## bixbyite In2O3 (Ia-3), Mo on In's site, charge +2, spin 1/2, on the In site with 6 O at a mean 2.19 Å, about C2 symmetry, nucleus: In with 6 O at 2.14 to 2.42 Å, 3.43 Å from the atom with the most spin, mean of 2 alike
r2SCAN on HSE06 geometries results
remark: the isotropic part lacks core polarization
isotropic ¹¹⁵In hyperfine coupling a: 73.4 MHz
axial ¹¹⁵In hyperfine coupling b (A∥ = a + 2b): 0.93 MHz

## zinc-blende indium phosphide, Ge replacing P, charge 0, spin 1/2, about C1 symmetry, nucleus: In with 3 P at 2.54 to 2.57 Å and 1 Ge at 2.70 Å, 2.7 Å from the atom with the most spin
PBEsol on HSE06 geometries results
remark: sensitive to the k-mesh; the isotropic part lacks core polarization
isotropic ¹¹⁵In hyperfine coupling a: 91.1 MHz
axial ¹¹⁵In hyperfine coupling b (A∥ = a + 2b): 39.9 MHz